Crystal, Symmetry, System, Theory, Remark, Result
ionizing electron–Fe(PF₃) collision yielding PF₃⁺ + Fe + 2e in the gas phase, -, -, ωB97M-V//ωB97X-D3(BJ), not checked against measurements; a ground state's spin is unsure, 0 K thermochemical limit for the reaction 11.17 eV
single Mg atom on free-standing ML 1H-WSe₂ with one empty Se column, -, -, r2SCAN+rVV10, this method missed its lab check, "binding strength at the deepest site, measured from the isolated atom (positive if bound) 1.07 eV; transition-state energy for penetration relative to the free atom 1.56 eV; adsorption energy at the most stable site relative to bulk Mg, negative if more stable than the bulk 0.75 eV; formation energy of the pass-through transition state, referenced to bulk Mg 3.38 eV; ΔE_min (ref. adatom on pristine sheet) -0.80 eV; relative energy of the pass-through transition state (zero: adatom on pristine sheet) 1.83 eV"
one F atom on free-standing pristine monolayer h-BN, -, at the transition state for passing through, r2SCAN+rVV10, bonds of the sheet break open, total magnetic moment μ_tot (spin contribution) 1 Bohr magnetons
quartz (SiO₂), #154, "interstitial iron, charge +1, spin 3/2, about C2 symmetry, nucleus: O with 2 Si at 1.61 to 1.63 Å, 2.95 Å from the atom with the most spin, mean of 2 alike", DD-PBE0 on HSE06 geometries, -, a_iso(¹⁷O) 1.02 MHz; anisotropic part b of the ¹⁷O hyperfine interaction (A∥ = a_iso + 2b) -0.42 MHz; ¹⁷O quadrupole coupling constant -5.51 MHz; integrated spin magnetization in the atom's Voronoi volume -0.001 electrons
surface-hydroxylated bixbyite Y₂O₃(111) (3.1 × 10¹⁴ bridging OH/cm²) after HF uptake of 1.0 × 10¹⁴ cm⁻², -, cell area 1.94 nm², rev-vdW-DF2//r2SCAN+rVV10, -, "vacuum level offset between the modified and unmodified surfaces (modified minus unmodified), referenced to the bulk-like region of the slab -0.08 eV"
Si, -, "sulfur at a substitutional site next to nitrogen at a substitutional site, charge +1, atom: S with 3 Si at 2.31 Å, part of the defect", r2SCAN ΔSCF, "such values missed their lab check, which had only other elements; one k-point can split like atoms by about 0.3 eV", initial-state S 2p binding-energy shift with respect to the S_Si defect with charge 0 0.09 eV
BH₃ on unpassivated RuAl(110), -, "adsorbed as the whole molecule, 1.00 per square nanometre", r2SCAN+rVV10, "partly dissociated, with a bond stretched by over 18%", Bader net charge on the adsorbed molecule or its fragments -0.46 e; work function shift upon adsorption 0.03 eV
clean InN (101̄0), -, "neutral Mg atom on In's site, surface supercell of 1.61 nm²", HSE06-D3(BJ)//r2SCAN+rVV10, r2SCAN+rVV10 missed its lab check; may include the trapping of the dopant's carrier, "E_seg(6→surface), negative = favourable -1.39 eV; segregation energy, 6th atomic layer → 2nd atomic layer (negative = favourable) -0.58 eV; segregation energy from the sixth atomic layer to the third atomic layer, negative if favourable -0.72 eV; E_seg(6→4), negative = favourable -0.46 eV"
SiI4 adsorbed on Si-terminated TaSi2(10-12), -, -, rev-vdW-DF2, "this method missed its lab check on binding energies; some starts fell apart, so it may be short-lived", "ΔG_ads (harmonic approximation, 200 °C, 10 Pa) 0.50 eV; ΔG_ads (harmonic approximation, 300 °C, 10 Pa) 0.76 eV; ΔG_ads (harmonic approximation, 400 °C, 10 Pa) 1.02 eV"
the reaction cyclo[C(CH2CH3)(SiH2)CHCHCHCH]* → cyclo[C(CH2CH3)(SiH)CHCHCHCH]* + H* on Ni/Si-terminated NiSi(010) (axes b < a < c), -, -, rev-vdW-DF2, this method missed its lab check, activation energy from the adsorbed reactant 0.31 eV
cubic Sc₂O₃, -, "zirconium at the scandium position, at the 8a Wyckoff position with 6 O nearest neighbours, average distance 2.12 Å", DD-RSH-CAM, this method missed its lab check on levels, full width at half maximum of the emission band at room temperature for hole capture at charge 0 0.71 eV
WGe₂, #62, "r2SCAN-relaxed structure, b < a < c", DFT-PBEsol, -, mean Fermi velocity vF 3.88 ×10⁵ m/s
beta-Si₃N₄, -, "interstitial carbon, charge +3, spin 1/2, about Cs symmetry, nucleus: C with 3 N at 1.41 to 1.43 Å and 2 Si at 2.18 Å, part of the defect and with the most spin", r2SCAN on HSE06 geometries, in a test radical the isotropic part was over 25% off the all-electron value, "A_iso(¹³C) 279 MHz; dipolar part of the ¹³C hyperfine interaction, (A∥ − A_iso)/2 65.2 MHz"
gaseous TeMe(NCO), -, name: (isocyanato)(methyl)tellurium, ωB97X-D3(BJ), -, Te partial atomic charge (Hirshfeld) 0.25 e; Hirshfeld (stockholder) charge of the coordinated methyl group 0.00 e; Hirshfeld charge on the isocyanato ligand -0.25 e
"Cl/Si₀.₅Ge₀.₅(100)-(2×1) (two Cl per dimer, one on each atom)", -, "reaction Si2H6 → SiH2(SiH3)* + H* (opening one of the surface's Si-Ge bonds), supercell area of 1.22 nm²", optB88-vdW//r2SCAN+rVV10, r2SCAN+rVV10 missed its lab check on barriers; a lower path may exist; one random arrangement of the alloy, transition-state energy relative to the separated reactants 1.42 eV
H2O adsorbed on Ir(211), -, -, RPBE//rev-vdW-DF2, the same calculation in rev-vdW-DF2 missed its lab check, adsorption energy (negative values indicate binding) -0.29 eV